* F⁻-mediated splitting of GeH2F-SiH3 (SiGe model cluster) at its Ge–Si bond under aqueous conditions, microsolvated by 3 additional H2O, c(etchant) = 1 mol/L, direct path without an adduct: LC-ωPBE-D3(BJ)/SMD//B3LYP-D4 (remark: this method missed its lab check; the change with temperature is unreliable; ωB97M-V's barriers for Ge and SiGe are far above those from measured etch rates) log10 k (Eyring, per bond, k in s⁻¹, 80 °C, 1 M etchant) -12.8
* cubic yttrium oxide, complex formed by O-site N and Y-site Hf (NO–HfY), energetically preferred configuration in each charge state: r²SCAN (remark: the supercell may bias an open shell's anisotropy; not checked against measurements) lower bound over defect orientations of the formation energy change per unit tensile biaxial strain in the (001) plane, charge +1, Fermi level at VBM 47 meV/%, maximum dE_f/dε over defect orientations for biaxial tensile strain in the (001) plane, q = +1, EF at the VBM 54 meV/%, minimum ∂E_form/∂ε over orientations, uniaxial tension along [110] with lateral relaxation, charge state +1, Fermi level at Ev 0 meV/%, maximum strain derivative of the defect formation energy over orientations, uniaxial tension along [110], charge state +1, Fermi level at the VBM 37 meV/%
* sapphire (alumina), complex formed by interstitial H and Al-site Si (H_{i}–Si_{Al}), spin-polarized, total moment 0 μB at charge state +2 and 1 μB at charge state +1: DD-r2SCAN (remark: it has rearranged away from the named sites; one charge is never the lowest (negative U); the pair isn't bound at some charges; one vibration describes it poorly; such values missed their lab check) Huang–Rhys factor in charge state +2, starting from the geometry of charge state +1 28, ħΩ (charge +2, +2/+1 configuration coordinate) 180 meV, ħΩ (charge +1, +2/+1 configuration coordinate) 75 meV
* an O vacancy with added F near the interface of monoclinic HfO2(001) on amorphous SiO2, 0.8 Å into the monoclinic HfO2 from interface 2: HSE06 (remark: one site in one model; a lower state of another sort isn't counted; not checked against measurements) binding energy (positive if bound) relative to a free F atom (Fermi level at the VBM of monoclinic HfO2) 3.49 eV, binding energy (positive if bound) relative to a free F atom (Fermi level at mid-gap of monoclinic HfO2) 6.33 eV